{"formula": "monoclinic Hg₂P₃Cl", "sg": "C2/c, monoclinic", "case": "valence-band holes", "xc": "HSE06+SOC", "Seebeck coefficient at 900 K (doping 1e+18 per cm³) [μV/K]": 655, "Seebeck coefficient at 900 K (doping 1e+19 per cm³) [μV/K]": 457, "Seebeck coefficient at 900 K (doping 1e+20 per cm³) [μV/K]": 266, "Seebeck coefficient at 900 K (doping 1e+21 per cm³) [μV/K]": 112}
{"formula": "rhombohedral Mg₃V₂O₈", "sg": "R3̄m, rhombohedral", "case": "valence-band holes", "xc": "r²SCAN+SOC", "Seebeck coefficient at 900 K (doping 1e+18 per cm³) [μV/K]": 854, "Seebeck coefficient at 900 K (doping 1e+19 per cm³) [μV/K]": 656, "Seebeck coefficient at 900 K (doping 1e+20 per cm³) [μV/K]": 458, "Seebeck coefficient at 900 K (doping 1e+21 per cm³) [μV/K]": 259}
{"formula": "smithsonite (ZnCO3)", "sg": "R-3c", "case": "electrons", "xc": "HSE06+SOC", "Seebeck coefficient at 900 K (doping 1e+18 per cm³) [μV/K]": -654, "Seebeck coefficient at 900 K (doping 1e+19 per cm³) [μV/K]": -456, "Seebeck coefficient at 900 K (doping 1e+20 per cm³) [μV/K]": -262, "Seebeck coefficient at 900 K (doping 1e+21 per cm³) [μV/K]": -101}
{"formula": "trigonal BaAg₂S₂", "sg": "P3̄m1, trigonal", "case": "valence-band holes", "xc": "HSE06+SOC", "Seebeck coefficient at 900 K (doping 1e+18 per cm³) [μV/K]": 762, "Seebeck coefficient at 900 K (doping 1e+19 per cm³) [μV/K]": 564, "Seebeck coefficient at 900 K (doping 1e+20 per cm³) [μV/K]": 368, "Seebeck coefficient at 900 K (doping 1e+21 per cm³) [μV/K]": 188}
{"formula": "tetragonal K₂AlF₅", "sg": "P4/mmm, tetragonal", "case": "n-type conduction", "xc": "r²SCAN+SOC", "Seebeck coefficient at 900 K (doping 1e+18 per cm³) [μV/K]": -580, "Seebeck coefficient at 900 K (doping 1e+19 per cm³) [μV/K]": -383, "Seebeck coefficient at 900 K (doping 1e+20 per cm³) [μV/K]": -194}
{"formula": "Cd2Sn2As3P", "sg": "C2", "case": "electrons", "xc": "HSE06+SOC", "Seebeck coefficient at 900 K (doping 1e+18 per cm³) [μV/K]": -238, "Seebeck coefficient at 900 K (doping 1e+19 per cm³) [μV/K]": -115}
{"formula": "CaZnSn", "sg": "P63/mmc", "case": "electrons", "xc": "HSE06+SOC", "Seebeck coefficient at 900 K (doping 1e+18 per cm³) [μV/K]": -63, "Seebeck coefficient at 900 K (doping 1e+19 per cm³) [μV/K]": -65, "Seebeck coefficient at 900 K (doping 1e+20 per cm³) [μV/K]": -79, "Seebeck coefficient at 900 K (doping 1e+21 per cm³) [μV/K]": -103}
{"formula": "rhombohedral Ba₆SrZr(BO₃)₆", "sg": "R3̄, rhombohedral", "case": "n-type conduction", "xc": "r²SCAN+SOC", "remark": "The electrons are so heavy that they may hop rather than move in bands, which the calculation assumes", "Seebeck coefficient at 900 K (doping 1e+18 per cm³) [μV/K]": -799, "Seebeck coefficient at 900 K (doping 1e+19 per cm³) [μV/K]": -601, "Seebeck coefficient at 900 K (doping 1e+20 per cm³) [μV/K]": -402, "Seebeck coefficient at 900 K (doping 1e+21 per cm³) [μV/K]": -200}
{"formula": "Ba2(C3O3N3)(OCN)", "sg": "P-1", "case": "holes", "xc": "HSE06+SOC", "remark": "The holes are so heavy that they may hop rather than move in bands, which the calculation assumes", "Seebeck coefficient at 900 K (doping 1e+18 per cm³) [μV/K]": 819, "Seebeck coefficient at 900 K (doping 1e+19 per cm³) [μV/K]": 621, "Seebeck coefficient at 900 K (doping 1e+20 per cm³) [μV/K]": 423, "Seebeck coefficient at 900 K (doping 1e+21 per cm³) [μV/K]": 226}
{"formula": "tetragonal BeCdSi₂P₄", "sg": "I4̄, tetragonal", "case": "n-type conduction", "xc": "HSE06+SOC", "Seebeck coefficient at 900 K (doping 1e+18 per cm³) [μV/K]": -668, "Seebeck coefficient at 900 K (doping 1e+19 per cm³) [μV/K]": -470, "Seebeck coefficient at 900 K (doping 1e+20 per cm³) [μV/K]": -277, "Seebeck coefficient at 900 K (doping 1e+21 per cm³) [μV/K]": -115}
{"formula": "antiperovskite Ca₃BiN", "case": "n-type conduction", "xc": "r²SCAN+SOC", "remark": "The undoped crystal's own electrons and holes change the coefficient by 10 μV/K or more up to 10¹⁸ per cm³ at 600 K and up to 10¹⁹ at 900 K, and the second set's often at heavier doping and lower temperature too. Those values, of which some even have their sign reversed, hang on the gap, and on giving electrons and holes the same relaxation time. r2SCAN usually makes a gap too narrow. HSE06 gives these bands a gap of 0.63 eV", "Seebeck coefficient at 900 K (doping 1e+18 per cm³) [μV/K]": 6, "Seebeck coefficient at 900 K (doping 1e+19 per cm³) [μV/K]": -277, "Seebeck coefficient at 900 K (doping 1e+20 per cm³) [μV/K]": -188, "Seebeck coefficient at 900 K (doping 1e+21 per cm³) [μV/K]": -68}
{"formula": "SO3", "sg": "P21/c", "case": "holes", "xc": "HSE06+SOC", "Seebeck coefficient at 900 K (doping 1e+18 per cm³) [μV/K]": 832, "Seebeck coefficient at 900 K (doping 1e+19 per cm³) [μV/K]": 633, "Seebeck coefficient at 900 K (doping 1e+20 per cm³) [μV/K]": 435, "Seebeck coefficient at 900 K (doping 1e+21 per cm³) [μV/K]": 240}
{"formula": "defect chalcopyrite CdAl2S4", "sg": "I-4", "case": "electrons", "xc": "HSE06+SOC", "Seebeck coefficient at 900 K (doping 1e+18 per cm³) [μV/K]": -477, "Seebeck coefficient at 900 K (doping 1e+19 per cm³) [μV/K]": -282, "Seebeck coefficient at 900 K (doping 1e+20 per cm³) [μV/K]": -117}
{"formula": "trigonal SrVAsO₆", "sg": "P3̄1c, trigonal", "case": "n-type conduction", "xc": "r²SCAN+SOC", "Seebeck coefficient at 900 K (doping 1e+18 per cm³) [μV/K]": -709, "Seebeck coefficient at 900 K (doping 1e+19 per cm³) [μV/K]": -511, "Seebeck coefficient at 900 K (doping 1e+20 per cm³) [μV/K]": -313, "Seebeck coefficient at 900 K (doping 1e+21 per cm³) [μV/K]": -120}
{"formula": "tetragonal Sr₃TiO₅", "sg": "I4/mcm, tetragonal", "case": "valence-band holes", "xc": "HSE06+SOC", "Seebeck coefficient at 900 K (doping 1e+18 per cm³) [μV/K]": 856, "Seebeck coefficient at 900 K (doping 1e+19 per cm³) [μV/K]": 657, "Seebeck coefficient at 900 K (doping 1e+20 per cm³) [μV/K]": 459, "Seebeck coefficient at 900 K (doping 1e+21 per cm³) [μV/K]": 260}
{"formula": "rhombohedral YAg₃Se₃", "sg": "R3̄, rhombohedral", "case": "n-type conduction", "xc": "r²SCAN+SOC", "Seebeck coefficient at 900 K (doping 1e+18 per cm³) [μV/K]": -419, "Seebeck coefficient at 900 K (doping 1e+19 per cm³) [μV/K]": -231, "Seebeck coefficient at 900 K (doping 1e+20 per cm³) [μV/K]": -90}
{"formula": "tetragonal ErBi₂O₄Br", "sg": "P4/mmm, tetragonal", "case": "valence-band holes", "xc": "hybrid DFT (HSE06)", "Seebeck coefficient at 900 K (doping 1e+18 per cm³) [μV/K]": 724, "Seebeck coefficient at 900 K (doping 1e+19 per cm³) [μV/K]": 526, "Seebeck coefficient at 900 K (doping 1e+20 per cm³) [μV/K]": 330, "Seebeck coefficient at 900 K (doping 1e+21 per cm³) [μV/K]": 154}
{"formula": "monoclinic Ag₃Ga(PO₄)₂", "sg": "C2/m, monoclinic", "case": "valence-band holes", "xc": "r²SCAN+SOC", "Seebeck coefficient at 900 K (doping 1e+18 per cm³) [μV/K]": 806, "Seebeck coefficient at 900 K (doping 1e+19 per cm³) [μV/K]": 607, "Seebeck coefficient at 900 K (doping 1e+20 per cm³) [μV/K]": 408, "Seebeck coefficient at 900 K (doping 1e+21 per cm³) [μV/K]": 205}
{"formula": "monoclinic NaPb₂IO₆", "sg": "P2₁/c, monoclinic", "case": "n-type conduction", "xc": "HSE06+SOC", "Seebeck coefficient at 900 K (doping 1e+18 per cm³) [μV/K]": -654, "Seebeck coefficient at 900 K (doping 1e+19 per cm³) [μV/K]": -456, "Seebeck coefficient at 900 K (doping 1e+20 per cm³) [μV/K]": -266, "Seebeck coefficient at 900 K (doping 1e+21 per cm³) [μV/K]": -118}
{"formula": "monoclinic Cu₂HgSiTe₂S₂", "sg": "C2, monoclinic", "case": "valence-band holes", "xc": "r²SCAN+SOC", "remark": "The undoped crystal's own electrons and holes change the coefficient by 10 μV/K or more up to 10¹⁸ per cm³ at 600 K and up to 10¹⁹ at 900 K, and the second set's often at heavier doping and lower temperature too. Those values, of which some even have their sign reversed, hang on the gap, and on giving electrons and holes the same relaxation time. r2SCAN usually makes a gap too narrow. HSE06 gives these bands a gap of 0.96 eV", "Seebeck coefficient at 900 K (doping 1e+18 per cm³) [μV/K]": -125, "Seebeck coefficient at 900 K (doping 1e+19 per cm³) [μV/K]": 193, "Seebeck coefficient at 900 K (doping 1e+20 per cm³) [μV/K]": 284, "Seebeck coefficient at 900 K (doping 1e+21 per cm³) [μV/K]": 148}
{"formula": "trigonal KLiSO₄", "sg": "P31c, trigonal", "case": "valence-band holes", "xc": "HSE06+SOC", "Seebeck coefficient at 900 K (doping 1e+18 per cm³) [μV/K]": 856, "Seebeck coefficient at 900 K (doping 1e+19 per cm³) [μV/K]": 658, "Seebeck coefficient at 900 K (doping 1e+20 per cm³) [μV/K]": 460, "Seebeck coefficient at 900 K (doping 1e+21 per cm³) [μV/K]": 261}
{"formula": "calcite-type GaBO₃", "sg": "R3̄c, rhombohedral", "case": "n-type conduction", "xc": "HSE06+SOC", "Seebeck coefficient at 900 K (doping 1e+18 per cm³) [μV/K]": -587, "Seebeck coefficient at 900 K (doping 1e+19 per cm³) [μV/K]": -389, "Seebeck coefficient at 900 K (doping 1e+20 per cm³) [μV/K]": -200, "Seebeck coefficient at 900 K (doping 1e+21 per cm³) [μV/K]": -62}
{"formula": "chalcopyrite InGaAs₂", "case": "valence-band holes", "xc": "r²SCAN+SOC", "remark": "The undoped crystal's own electrons and holes change the coefficient by 10 μV/K or more up to 10¹⁸ per cm³ at 600 K and up to 10¹⁹ at 900 K, and the second set's often at heavier doping and lower temperature too. Those values, of which some even have their sign reversed, hang on the gap, and on giving electrons and holes the same relaxation time. r2SCAN usually makes a gap too narrow. HSE06 gives these bands a gap of 0.80 eV", "Seebeck coefficient at 900 K (doping 1e+18 per cm³) [μV/K]": -17, "Seebeck coefficient at 900 K (doping 1e+19 per cm³) [μV/K]": 400, "Seebeck coefficient at 900 K (doping 1e+20 per cm³) [μV/K]": 245, "Seebeck coefficient at 900 K (doping 1e+21 per cm³) [μV/K]": 107}
{"formula": "stannite Cu₂ZnGeS₄", "case": "n-type conduction", "xc": "HSE06+SOC", "Seebeck coefficient at 900 K (doping 1e+18 per cm³) [μV/K]": -522, "Seebeck coefficient at 900 K (doping 1e+19 per cm³) [μV/K]": -333, "Seebeck coefficient at 900 K (doping 1e+20 per cm³) [μV/K]": -184, "Seebeck coefficient at 900 K (doping 1e+21 per cm³) [μV/K]": -80}